When an ultrathin sheet of RhSbS3 [P21/m] (3-layer) is calculated with HISS, the calculated band-gap energy is 1.13 eV.
We ran r²SCAN+SOC on Al substituting for Ge in HfTi9Ge6 [P312] (1 in 12) and found that its near-Fermi-level density of states (DOS, window half-width ≈ 0.4 eV) is 0.670 states/eV per atom.
We ran r2SCAN meta-GGA on the (001) surface of IrBiTe [P213] (9.8 Å film) and found that its mean nearest-neighbor separation is 2.624 Å, its film thickness (nucleus to nucleus) is 8.262 Å and its minimum atomic pair distance r_min is 2.521 Å.
We ran r²SCAN+D3(BJ) on an ultrathin sheet of DySBr [Pmmn] (1 monolayer) and found that its electron affinity is 5.99 eV.
We ran HSE06 hybrid DFT on the (11-20) ordered LiBaP0.5Sb0.5 surface [P-6m2] (d_slab = 9.4 Å) and found that its ionization potential (IP) is 3.19 eV.
We ran DFT (PBEsol) on In substituting for Fe in edgarite (Nb3FeS6) (1/4 substitution) and found that its near-Fermi-level density of states (DOS, window half-width ≈ 0.4 eV) is 0.355 states/eV per atom, its spin polarization near the Fermi level is 3.04 %, its total magnetic moment per cell is 1.296 Bohr magnetons and its maximum spin magnetic moment on a single atom is 0.591 Bohr magnetons.
When a neutral Zn vacancy (site 3 of 3) in Mg2CdZn3O6 [Pm] (24-atom cell) is calculated with DD-RSH-CAM, the calculated gap between the highest occupied and lowest unoccupied levels is 1.753 eV, the total magnetic moment per cell is 2 Bohr magnetons and the maximum spin magnetic moment on a single atom is 0.818 Bohr magnetons.
We ran HSE06 hybrid DFT on neutral interstitial K in K2NaAg3C6N6 [P-31m] (54-atom supercell) and found that its calculated largest Eg near the Fermi energy is 3.436 eV and its calculated gap between the highest occupied and lowest unoccupied levels is 0.000 eV.
We ran r2SCAN meta-GGA on a (100) slab of zirconium molybdenum nitride (Zr2MoN3) [C2/m] (d_slab = 17.1 Å) and found that its surface formation energy is 2.46 J/m^2.
We ran DFT-LDA on Zr substituting for Fe (4-fold site) in iron(II,III) oxide [Fd-3m] (Zr doping level: 16.7%) and found that its near-Fermi-level density of states (DOS, window half-width ≈ 0.4 eV) is 0.561 states/eV per atom, its spin polarization near the Fermi level is -89.24 %, its total magnetic moment per cell is 22 Bohr magnetons and its maximum spin magnetic moment on a single atom is 3.950 Bohr magnetons.
When a sheet of SnGeSe3 [P21/c] (2 layers) is calculated with HISS, the calculated minimum direct band gap is 1.915 eV and the hole eff. mass (directional harmonic avg.) is 0.479 m₀.
When BeSiP2 [Pmn21] is calculated with r2SCAN meta-GGA, the ΘD (elastic) is 701.5 K.
We ran HSE06 hybrid DFT on a (11-20) slab of potassium magnesium cadmium arsenide (KMg2Cd2As3) [R-3m] (d_slab = 4.4 Å) and found that its mean nearest-neighbor separation is 2.691 Å, its film thickness (nucleus to nucleus) is 3.077 Å and its minimum atomic pair distance r_min is 2.571 Å.
We ran PET-OMat-S (machine-learned potential) on a neutral Zr vacancy in Zr2CoNi9 [P4/mmm] (48-atom cell, from the pure elements) and found that its ΔEf is 3.43 eV.
When zirconium niobium tungsten nitride (ZrNbW2N4) [P-6m2] is calculated with DFT (PBEsol), the near-Fermi-level density of states (DOS, window half-width ≈ 0.2 eV) is 0.205 states/eV per atom, the Hill shear modulus is 172.7 GPa, the E_VRH is 443.0 GPa, the elastic stiffness constant C11 is 619.0 GPa, the elastic stiffness constant C12 is 218.7 GPa and the elastic stiffness constant C13 is 201.4 GPa.
When Ag substituting for Nb in magnesium niobium oxide (Mg3Nb6O11) [P-3m1] (1/12 substitution) is calculated with DFT (PBEsol), the calculated gap between the highest occupied and lowest unoccupied levels is 0.000 eV.
We ran vdW-DF3-opt2 on a (100) slab of tungsten titanium molybdenum carbide (WTi3Mo2C6) [C2/m] (d_slab = 4.6 Å) and found that its near-Fermi-level density of states (DOS, window half-width ≈ 0.2 eV) is 0.611 states/eV per atom.
We ran PBEsol+DMFT on Ni substituting for vanadium in vanadium nitride [I41md] (1/18 substitution) and found that its largest local d moment surviving at long times in the paramagnet is 0.188 Bohr magnetons and its maximum equal-time d-shell moment is 1.678 Bohr magnetons.
We ran DFT-LDA on Ta12FeOsRu2 [Cm] and found that its near-Fermi-level density of states (DOS, window half-width ≈ 0.4 eV) is 0.654 states/eV per atom.
We ran HSE06 hybrid DFT on ordered RbMg0.5Cd0.5F3 [P4/mmm] and found that its calculated largest Eg near the Fermi energy is 6.632 eV and its calculated gap between the highest occupied and lowest unoccupied levels is 6.632 eV.
When a neutral Fe antisite on the Co site in iron cobalt silicide (FeCoSi) [P-62m] (relative to the pure elements, supercell of 27 atoms) is calculated with PET-OMat-S (machine-learned potential), the ΔEf is 0.23 eV.
When an ultrathin sheet of InSbTe3 [Pnma] (2-layer) is calculated with HISS, the electron effective mass is 0.31 m₀.
We ran EAM (force field) on the (110) intermetallic FeCoAl2 surface [Fm-3m] (d_slab = 4.0 Å) and found that its surface formation energy is 1.25 J/m^2.
We ran r2SCAN meta-GGA on H8N2ClF [F-43m] and found that its ΔHf is -0.76 eV/atom.